Calculated properties

BaIrGa6 (No. 123), neutral Ga-on-Ir antisite, 32-atom cell by r2SCAN → average displacement of first-nearest-neighbor atoms away from the defect site 0.117 angstrom, largest displacement of a host atom 0.117 angstrom
Nb4AsP3 (Pm), neutral Nb vacancy (site 6 of 8), 32-atom cell by r2SCAN → average displacement of first-nearest-neighbor atoms away from the defect site -0.017 angstrom, largest displacement of a host atom 0.130 angstrom
Li2ScMnS4 (P2/m), neutral Li-on-Mn antisite, 32-atom cell by r2SCAN → average displacement of first-nearest-neighbor atoms away from the defect site 0.167 angstrom, largest displacement of a host atom 0.241 angstrom
LaZnRhGe2 (No. 119), neutral vacancy on the Ge sublattice, 25-atom cell by r2SCAN → average displacement of first-nearest-neighbor atoms away from the defect site -0.388 angstrom, largest displacement of a host atom 1.796 angstrom
ZrPtSe2Te2 (No. 156), neutral vacancy on the Te sublattice (site 4 of 4), 36-atom cell by r2SCAN+rVV10 → average displacement of first-nearest-neighbor atoms away from the defect site 0.038 angstrom, largest displacement of a host atom 0.097 angstrom
HfPtPd2 (No. 63), neutral vacancy on the Hf sublattice, 32-atom cell by r2SCAN → average displacement of first-nearest-neighbor atoms away from the defect site -0.021 angstrom, largest displacement of a host atom 0.054 angstrom
Pd5Cu5B2 (No. 216), neutral vacancy on the Cu sublattice (14-fold site), 24-atom cell by r2SCAN → average displacement of first-nearest-neighbor atoms away from the defect site -0.004 angstrom, largest displacement of a host atom 0.045 angstrom
TaWMo4P6 (No. 1), neutral vacancy on the Mo sublattice (site 4 of 4), 36-atom cell by r2SCAN → average displacement of first-nearest-neighbor atoms away from the defect site -0.043 angstrom, largest displacement of a host atom 0.061 angstrom
Pb7S3Se4 (Cm), neutral Se-on-S antisite (site 2 of 3), 42-atom cell by r2SCAN → average displacement of first-nearest-neighbor atoms away from the defect site 0.059 angstrom, largest displacement of a host atom 0.059 angstrom
Ag5InSn (No. 15), neutral Sn-on-In antisite, 28-atom cell by r2SCAN → average displacement of first-nearest-neighbor atoms away from the defect site 0.016 angstrom, largest displacement of a host atom 0.038 angstrom
Zr3NbAl12 (P4mm), neutral Zr vacancy (site 1 of 3), 64-atom cell by r2SCAN → average displacement of first-nearest-neighbor atoms away from the defect site -0.066 angstrom, largest displacement of a host atom 0.131 angstrom
ZrTi2GeO8 (No. 35), neutral vacancy on the Ti sublattice (site 1 of 2), 48-atom cell by r2SCAN → average displacement of first-nearest-neighbor atoms away from the defect site 0.148 angstrom, largest displacement of a host atom 0.188 angstrom